Simulation summary

| compound | space group | case | theory | remark | calculated energy band gap [eV] | expt. |
|---|---|---|---|---|---|---|
| Mo₃WSe₈ | Pmm2 | +1.5% biaxial strain in the (010) plane | DFT-LDA | - | 0.7 | - |
| Sc₂InGaSe₆ | R3 | +3% biaxial strain in the (0001) plane | HSE06 hybrid DFT | - | 1.4 | - |
| LuPb₂TaO₆ | R3 | - | DFT (PBE) | - | 1.8 | - |
| Y₂SiGeO₇ | Cm | - | DFT-LDA | - | 4.4 | - |
| zinc selenide | I4̄m2 | on the lattice of MnSe | HSE03 | - | 1.8 | unstrained ZnSe (cubic, F-43m): band gap 2.6 eV |
| InGa2PAs2 | P3m1 | - | PBE+D3(BJ) | doubtful: so small a gap may close between the k-points | 0.0 | - |
| Pt₃PdGeSi₃ | Pm | +4.5% biaxial strain in the (100) plane, other dimensions held | r2SCAN meta-GGA | - | 0.0 | - |
| Cs₂RbI₃ | I4/mmm | +1.5% uniaxial strain along [001] | r²SCAN+D3(BJ) | - | 4.5 | - |